Relaxed structures from a DFT study of Lu on Hf's site next to Ti on Hf's site in HfO2 (P21/c)

They can include metastable forms, forms that only their symmetry keeps from distorting, and reference structures, such as a clean host or a free molecule. Many lattices were held, and may come from another functional. Learned potentials proposed many of the starting structures, and made any amorphous part.

A supercell with the defect (46 Hf, 1 Lu, 96 O and 1 Ti atoms, net moment 1 μB), relaxed in HSE06:
144
Lattice="-4.2489 10.3633 -5.2169 4.2489 10.3633 5.2169 11.0918 -5.1816 -5.2374" pbc="T T T"
Lu 7.74 5.351 -8.954
O 6.118 6.547 -7.913
O 6.583 3.778 -7.708
O 6.668 9.035 -7.739
O 8.468 0.891 -7.08
O 3.346 6.043 -7.035
O 8.543 6.048 -7.006
O 8.497 11.244 -7.047
Hf 5.082 4.969 -6.763
Hf 5.087 10.134 -6.764
Hf 7.284 2.371 -6.309
Hf 2.183 7.544 -6.303
Hf 7.311 7.523 -6.34
O 9.009 -1.688 -6.054
O 3.904 3.46 -6.031
O 9.005 3.464 -6.024
O -1.176 8.632 -5.956
O 3.895 8.648 -6.027
O 9.019 8.647 -6.04
O 10.811 -3.896 -5.408
O 10.85 1.259 -5.375
O 5.731 1.252 -5.341
O 5.736 6.428 -5.333
O 10.863 6.416 -5.345
O 0.611 6.451 -5.329
O 0.642 11.605 -5.341
O 5.737 11.617 -5.349
O 10.949 11.592 -5.322
O 6.212 3.922 -5.106
O 1.082 9.082 -5.056
O 6.217 9.1 -5.129
O -2.139 12.132 -4.471
O 8.049 1.702 -4.433
O 2.937 6.905 -4.427
O 8.037 6.892 -4.435
O 2.934 12.1 -4.421
O 8.054 12.059 -4.446
Hf 9.781 -2.385 -4.152
Hf 9.755 2.804 -4.156
Hf 4.657 7.988 -4.154
Hf 9.737 7.966 -4.161
Hf -0.468 13.171 -4.154
Hf 9.747 13.163 -4.155
Hf 4.641 2.816 -4.142
Ti -0.334 8.077 -4.107
Hf 4.649 13.178 -4.146
Hf 6.87 0.212 -3.693
Hf 11.993 0.216 -3.718
Hf 1.74 5.424 -3.708
Hf 6.862 5.393 -3.701
Hf 11.982 5.4 -3.709
Hf 11.917 10.5 -3.675
Hf 1.772 10.589 -3.688
Hf 6.867 10.569 -3.714
Hf 6.868 15.762 -3.707
O 8.587 -0.884 -3.42
O 3.468 4.325 -3.43
O 8.581 4.304 -3.419
O -1.539 9.245 -3.411
O 3.494 9.506 -3.426
O 8.586 9.477 -3.416
O 3.474 14.69 -3.409
O 8.58 14.676 -3.439
O 0.191 6.612 -2.773
O 5.305 1.337 -2.733
O 10.428 1.332 -2.749
O 5.304 6.521 -2.728
O 10.413 6.52 -2.736
O 0.191 11.689 -2.73
O 5.311 11.699 -2.742
O 10.394 11.663 -2.745
O 5.296 16.88 -2.728
O 5.772 -1.333 -2.479
O 10.892 3.847 -2.521
O 0.643 3.879 -2.51
O 5.776 3.851 -2.502
O 5.791 9.025 -2.51
O 10.902 9.031 -2.511
O 0.732 9.051 -2.507
O 0.675 14.214 -2.485
O 5.781 14.212 -2.509
O 2.495 0.863 -1.817
O 7.62 0.873 -1.82
O 2.48 6.052 -1.821
O 7.613 6.056 -1.815
O 12.717 6.052 -1.83
O 2.507 11.236 -1.808
O 7.606 11.23 -1.823
O 2.488 16.41 -1.746
Hf 4.201 -0.223 -1.518
Hf -0.904 4.986 -1.538
Hf 4.211 4.974 -1.543
Hf 9.329 4.965 -1.541
Hf -0.877 10.122 -1.512
Hf 4.229 10.15 -1.541
Hf 9.31 10.147 -1.529
Hf -0.892 15.324 -1.525
Hf 4.221 15.334 -1.521
Hf 1.327 2.382 -1.084
Hf 6.44 2.375 -1.095
Hf 11.547 2.371 -1.108
Hf 1.328 7.565 -1.102
Hf 6.433 7.553 -1.088
Hf 11.555 7.553 -1.085
Hf 1.326 12.732 -1.084
Hf 6.441 12.745 -1.1
Hf 1.325 17.973 -1.129
O 3.054 3.477 -0.833
O 8.155 3.466 -0.81
O 13.243 3.47 -0.823
O 3.052 8.645 -0.817
O 8.145 8.642 -0.798
O 3.046 13.814 -0.815
O 4.867 6.441 -0.118
O 9.981 6.436 -0.123
O 4.872 11.63 -0.131
O 0.21 19.375 0.044
O 0.238 3.936 0.106
O 5.357 3.934 0.107
O 10.463 3.925 0.097
O 0.236 9.1 0.106
O 5.352 9.115 0.098
O 10.454 9.103 0.109
O 0.224 14.255 0.122
O 5.35 14.298 0.099
O 2.066 6.909 0.789
O 7.168 6.902 0.814
O 12.294 6.905 0.778
O 2.065 12.097 0.811
O 7.182 12.082 0.786
O 2.21 17.272 0.841
Hf 3.781 7.991 1.062
Hf 8.891 7.985 1.084
Hf 3.789 13.173 1.067
Hf 5.998 5.387 1.529
Hf 6.006 10.589 1.511
O 2.631 4.331 1.802
O 2.613 9.5 1.798
O 7.71 9.476 1.822
O 2.609 14.722 1.759
O 4.448 6.534 2.495
O 4.451 11.707 2.47
O 4.93 9.04 2.696
Hf 3.344 10.151 3.685
